Calculated properties

When a (211)-oriented surface of Zr2N (space group P42/mnm, No. 136) is calculated with r2SCAN, the E_surf is 2.19 J/m2.
When a (101)-oriented surface of AgZnGaS3 (space group C2221, No. 20) is calculated with r2SCAN, the E_surf is 0.46 J/m2.
We ran r2SCAN on a (110)-oriented surface of AgInZrF8 (space group Cc, No. 9) and found that its E_surf is 0.39 J/m2.
When the (100) surface of Al2SbP (space group P-4m2) is calculated with r²SCAN+rVV10, the E_surf is 0.85 J/m2.
We ran r2SCAN on a (01-12)-oriented surface of Al4Cr10O21 (space group R3, No. 146) (remark: may be polar) and found that its E_surf is 2.34 J/m2.
We ran r²SCAN+rVV10 on a (0001)-oriented surface of CsTi3GaSb4 (space group P6/mmm, No. 191) and found that its E_surf is 0.29 J/m2.
When the (110) surface of La3Sb3N (space group C2/m) is calculated with r²SCAN+rVV10, the E_surf is 0.70 J/m2.
We ran r2SCAN on a (0001)-oriented surface of La2O3 (space group P63mc, No. 186) and found that its E_surf is 0.45 J/m2.
We ran r2SCAN on the (511) surface of ZrAl2 (space group Cmmm) and found that its E_surf is 1.77 J/m2.
We ran r²SCAN+rVV10 on a (211)-oriented surface of PbPtSnO6 (space group P42nm, No. 102) (remark: may be polar) and found that its E_surf is 1.66 J/m2.
We ran r2SCAN on a (101)-oriented surface of Ru2NbGe (space group I4/mmm, No. 139) and found that its E_surf is 2.10 J/m2.
When a (0001)-oriented surface of Na2Ni3Ge4 (space group P-3m1, No. 164) (non-spin-polarized) is calculated with r²SCAN+rVV10, the E_surf is 0.24 J/m2.
We ran r2SCAN on a (103)-oriented surface of Ba3Bi2Zn2Sc2O5 (space group I4/mmm, No. 139) and found that its E_surf is 0.66 J/m2.
We ran r2SCAN on the (010) surface of Cu2AsSe3 (space group Fdd2) and found that its E_surf is 0.05 J/m2.
We ran r²SCAN+U+rVV10 on a (001)-oriented surface of Mn2Ti2F15 (space group C2, No. 5) (remark: may be polar) and found that its E_surf is 0.47 J/m2.
We ran r²SCAN+rVV10 on a (110)-oriented surface of InAlS2 (space group I4/mcm, No. 140) (remark: perhaps lowered by a distortion) and found that its E_surf is 0.72 J/m2.
We ran r²SCAN+rVV10 on a (113)-oriented surface of Li3BiZn2O6 (space group Fddd, No. 70) and found that its E_surf is 1.14 J/m2.
When a (100)-oriented surface of Ba8Ca3HgSe4O24 (space group Pm-3m, No. 221) is calculated with r2SCAN (remark: may be polar), the E_surf is 0.98 J/m2.
We ran r²SCAN+rVV10 on a (10-14)-oriented surface of NaLiMgSn2Se4 (space group R3m, No. 160) and found that its E_surf is 0.45 J/m2.
When a (10-12)-oriented surface of ThZr2 (space group P6/mmm, No. 191) is calculated with r²SCAN+rVV10, the E_surf is 1.78 J/m2.
When a (0001)-oriented surface of Pr5Si4 (space group P6/mmm, No. 191) is calculated with r2SCAN, the E_surf is 1.17 J/m2.
When a (10-1)-oriented surface of η2-CuAl is calculated with RPBE, the E_surf is 1.13 J/m2.
We ran r2SCAN on the (02-21) surface of Ni4CoTe8 (space group P-3m1) (no spin) and found that its E_surf is 0.41 J/m2.
When a (130)-oriented surface of Ti3P-type Nb3Si is calculated with r2SCAN, the E_surf is 2.45 J/m2.
We ran r2SCAN on a (101)-oriented surface of La4O5Te (space group I-4, No. 82) and found that its E_surf is 0.93 J/m2.
When the (110) surface of Nb15Mn16Be (space group Fm-3m) (no spin) is calculated with r2SCAN, the E_surf is 2.93 J/m2.
When the (201) surface of TaSi2P2SeS (space group Pnma) is calculated with r2SCAN (remark: may be polar), the E_surf is 1.08 J/m2.
When a (01-12)-oriented surface of SiC (space group R-3m, No. 166) is calculated with r2SCAN, the E_surf is 3.12 J/m2. Experiment gives SiC (phase not stated) a mean surface energy of 2.8 J/m² (ceramic).
When a (110)-oriented surface of CaSi4O9 (space group C2, No. 5) is calculated with r2SCAN (remark: may be polar), the E_surf is 1.49 J/m2.
We ran r²SCAN+rVV10 on the (110) surface of LiWIn26P26 (space group F-43m) and found that its E_surf is 0.82 J/m2.
When a (101)-oriented surface of LiBaCaNbO5 (space group P4/nmm, No. 129) is calculated with r2SCAN, the E_surf is 0.56 J/m2.
We ran r2SCAN on a (101)-oriented surface of Sr2MgSbO5F (space group Pc, No. 7) and found that its E_surf is 1.24 J/m2.